Calculated properties

Compound, Symmetry, Case, Functional, Remark, Result, measured
Mn2Cr3AlS8, R-3m, "neutral Mn vacancy, 28-atom cell", DFT-r2SCAN, "doubtful: the moment doesn't fit the electron count, so bands are partly filled on this k-mesh", calculated widest band gap in the vicinity of the Fermi level 1.129 eV; calculated E_LUMO − E_HOMO 0.000 eV, -
Cd6ZnS7, I-4m2, "neutral Zn-on-Cd antisite (site 1 of 3), 28-atom cell", DFT-HSE06, -, calculated widest band gap in the vicinity of the Fermi level 2.187 eV; calculated E_LUMO − E_HOMO 2.187 eV, -
Cd6STe5, P3m1, -, DFT-r2SCAN, -, calculated widest band gap in the vicinity of the Fermi level 0.818 eV; calculated E_LUMO − E_HOMO 0.818 eV, -
LaScGeO5, C2/c, "S substituting for O (site 1 of 3), 3.33% S", DFT-r2SCAN, -, calculated widest band gap in the vicinity of the Fermi level 3.140 eV; calculated E_LUMO − E_HOMO 3.140 eV, -
InBiO4, P2/c, "F substituting for O (next to 2 Bi and 1 In), 1 in 16", DFT-HSE06, -, calculated widest band gap in the vicinity of the Fermi level 1.522 eV; calculated E_LUMO − E_HOMO 0.000 eV, -
RbCrSe2, P-3m1, -, DFT-r2SCAN, -, calculated widest band gap in the vicinity of the Fermi level 1.111 eV; calculated E_LUMO − E_HOMO 1.111 eV, -
Ag2MnF6, C2/m, -, PBE0, -, calculated widest band gap in the vicinity of the Fermi level 3.473 eV; calculated E_LUMO − E_HOMO 3.473 eV; max. atomic spin moment ms 2.738 μ_B, -
Mg2ZnO3, I4/mmm, -, PBEsol0, -, calculated widest band gap in the vicinity of the Fermi level 4.945 eV; calculated E_LUMO − E_HOMO 4.945 eV, -
LiBeAs, P6_3mc, -, TASK, -, calculated widest band gap in the vicinity of the Fermi level 2.357 eV; calculated E_LUMO − E_HOMO 2.357 eV, -
RbAgSiF6, P312, "neutral Si interstitial, 27-atom cell", DFT-r2SCAN, -, calculated widest band gap in the vicinity of the Fermi level 1.418 eV; calculated E_LUMO − E_HOMO 1.090 eV, -
K4MnBr6, R-3c, "neutral Mn-on-Br antisite, 44-atom cell", DFT-PBEsol, -, calculated widest band gap in the vicinity of the Fermi level 0.838 eV; calculated E_LUMO − E_HOMO 0.053 eV, -
MgCd4S3Te2, I-4m2, -, DFT-HSE06, -, calculated widest band gap in the vicinity of the Fermi level 1.766 eV; calculated E_LUMO − E_HOMO 1.766 eV, -
Zn5S3Te2, Cm, -, HISS, -, calculated widest band gap in the vicinity of the Fermi level 1.483 eV; calculated E_LUMO − E_HOMO 1.483 eV, -
Gd2Mo3O12, P-42_1m, "substitutional Ta impurity at the Mo site (site 1 of 2), 1 in 6", DFT-HSE06, -, calculated widest band gap in the vicinity of the Fermi level 4.011 eV; calculated E_LUMO − E_HOMO 0.727 eV; total magnetic moment per cell 27 μ_B; max. atomic spin moment ms 6.844 μ_B, -
c-Zr3N4, -, -, GW (G0W0@PBEsol), -, calculated widest band gap in the vicinity of the Fermi level 1.252 eV; calculated E_LUMO − E_HOMO 1.252 eV, band gap 1.6 eV (cubic (c-Zr3N4))
Sn3PtS7Te, R3m, "Al substituting for Sn, 1 in 6", DFT (LDA), -, calculated widest band gap in the vicinity of the Fermi level 0.257 eV; calculated E_LUMO − E_HOMO 0.000 eV, -